{"formula": "cubic ordered BaZr0.5Ti0.5O3", "sg": "Fm-3m, no. 225", "xc": "GGA-PBE", "density [g/cm³]": 6.006, "mean distance to the nearest neighbour [Å]": 2.202, "lattice constant a [Å]": 8.261, "shortest distance from Ti to another atom [Å]": 2.008}
{"formula": "trigonal CoCu", "sg": "P3m1, no. 156", "case": "+1.5% (0001) biaxial strain", "xc": "GGA-PBE", "volume [Å³/atom]": 11.7}
{"formula": "trigonal ordered Mg0.5Cd0.5S0.5Se0.5", "sg": "P3m1, no. 156", "case": "-2.4% (10-10) biaxial strain, out-of-plane dimension fixed", "xc": "r²SCAN", "lowest optical phonon at the zone centre (negative if imaginary) [cm⁻¹]": 51.50, "mean electronic relative permittivity": 4.901, "long-wavelength refractive index (mean over directions)": 2.214}
{"formula": "hexagonal CsTaS3", "sg": "P63mc, no. 186", "case": "-2% (0001) biaxial strain", "xc": "PET-OMat-S (machine-learned potential)", "energy relative to the unstrained cell [meV/atom]": 2.316, "mean in-plane stress, positive in tension [GPa]": -0.667}
{"formula": "trigonal GaAl2NP2", "sg": "P3m1, no. 156", "xc": "PET-MAD-S 1.6 (machine-learned potential)", "lowest optical phonon at the zone centre (negative if imaginary) [cm⁻¹]": 92.85}
{"formula": "ferroelectric LiNbO3", "sg": "R3c, no. 161", "case": "+0.5% uniaxial strain parallel to [1-100]", "xc": "GGA-PBE", "lattice constant a [Å]": 5.203, "lattice constant c [Å]": 13.99, "density [g/cm³]": 4.506, "mean distance to the nearest neighbour [Å]": 1.924, "shortest distance from O to its first shell of neighbours [Å]": 1.881, "longest distance from O to its first shell of neighbours [Å]": 2.274, "measured": "unstrained LiNbO3 (hexagonal, R3c): a = 5.15, c = 13.86 Å (single crystal); unstrained LiNbO3 (trigonal 3m, R3c): density 4.64 g/cm³ (single crystal)"}
{"formula": "monoclinic Li2Au3H6", "sg": "C2/m, no. 12", "xc": "r2SCAN+D4", "density of states within about 0.4 eV of the Fermi level [states/eV per atom]": 0.098}
{"formula": "alpha-cristobalite SiO2", "sg": "P41212, no. 92", "xc": "optB88-vdW", "lowest optical phonon at the zone centre (negative if imaginary) [cm⁻¹]": 77.60}
{"formula": "tetragonal ordered Ba0.5Sr0.5HfO3", "sg": "P4/mmm, no. 123", "case": "+0.8% (110) biaxial strain", "xc": "GGA-PBE", "mean electron effective mass [m_e]": 0.46}
{"formula": "rhombohedral ordered Sn0.1Ge0.2Si0.7", "sg": "R3m, no. 160", "case": "+2.25% (0001) biaxial strain, out-of-plane dimension fixed", "xc": "PET-MAD-S 1.6 (machine-learned potential)", "energy relative to the unstrained cell [meV/atom]": 12.34, "mean in-plane stress, positive in tension [GPa]": 3.826}
{"formula": "rhombohedral PbNb2O6", "sg": "R3, no. 146", "case": "+1.5% (0001) biaxial strain", "xc": "PBE0@PBE", "theoretical smallest direct gap [eV]": 5.198}
{"formula": "α-MgPd3", "sg": "I4/mmm, no. 139", "xc": "LAK", "theoretical band gap [eV]": 0.00}